Compound & Symmetry & System & Functional & Result & experimental value \\
\hline
V2Mo & I4/mmm, No. 139 & (102)-oriented surface & r²SCAN & work function 4.42 eV & - \\
Al2SiSe & I-42d, No. 122 & - & HSE06 & complexity factor of the holes in HSE06 6.6; hole mass in HSE06, in the lightest direction 0.54 mₑ; hole mass in HSE06, in the heaviest direction 0.82 mₑ; least vertical distance from the holes' band to the next, near its edge, in HSE06 0.03 eV; assured complexity factor of the holes in HSE06 2.0; assured density-of-states mass of the holes in HSE06 1.51 mₑ & - \\
ZnInAl2As3Se & R3m, No. 160 & temperature: 300 & Boltzmann equation in PET-MAD, on a structure that the potential relaxed and DFT didn't & share of the lattice thermal conductivity that is tunnelling between modes at 300 K by the Boltzmann equation in a learned potential 0.65 %; share of the heat-carrying phonons' scattering that is by four-phonon collisions at 300 K by the Boltzmann equation in a learned potential 13.8 %; free path beyond which half of the heat is carried at 300 K by the Boltzmann equation in a learned potential 116.1 nm; lattice thermal conductivity along a at 300 K by the Boltzmann equation in a learned potential 16.27 W/(m K); lattice thermal conductivity along b at 300 K by the Boltzmann equation in a learned potential 16.27 W/(m K); lattice thermal conductivity along c at 300 K by the Boltzmann equation in a learned potential 10.28 W/(m K) & - \\
MgSc4Ti11N17 & P1, No. 1 & - & r²SCAN & theoretical band gap 0.00 eV & - \\
Y6Al2N & Fm-3m & - & linear response in PBEsol & electron-phonon coupling λ 0.39 & - \\
ordered Ta1.5Nb1.5VIr4Ge4 & P-4, No. 81 & - & r²SCAN & net moment 0.00 μB per atom & - \\
β-ruthenium tetraphosphide & - & temperature: 600, bands: hse06, carriers: holes, doping: 19 & strained cells' stresses (r²SCAN) & longitudinal modulus, as AMSET was given it 312 GPa & - \\
K3(O2)I & P4/mmm, No. 123 & - & r²SCAN+rVV10 & volume 26.7 Å³ per atom & - \\
ScSbO4 & Cmmm, No. 65 & - & r²SCAN & density 5.38 g/cm³; cohesive energy 5.54 eV/atom & - \\
PbGeTe2 & R3m & - & HSE06, on the structure from r²SCAN+rVV10 & electronic permittivity in HSE06 27.72 & - \\
MgPtH & P-6m2 & - & r²SCAN+rVV10 & density 9.89 g/cm³; energy above competing phases 297 meV/atom; cohesive energy 3.73 eV/atom; states at Fermi level 0.26 per eV per atom & - \\
Ga6W7(PO4)6Te14 & P3, No. 143 & - & HSE06+D3 & energy of formation -1.41 eV per atom & - \\
ordered NaIn0.5Al0.5Sn2 & P21, No. 4 & - & HSE06 & theoretical least direct gap 1.02 eV & - \\
Nb5Ge3 & I4/mcm & - & r²SCAN & density 8.50 g/cm³; energy above competing phases 13 meV/atom; cohesive energy 6.02 eV/atom; states at Fermi level 0.45 per eV per atom & density 8.55 g/cm³ (W5Si3 type, X-ray density) \\
TiNbO4 & Pc, No. 7 & - & r²SCAN+U & shear modulus 73 GPa; Young's modulus 193 GPa & - \\
Hg4Zn3Se2S5 & C2, No. 5 & - & TASK & theoretical excess of the least direct gap over the band gap in TASK 0.00 eV & - \\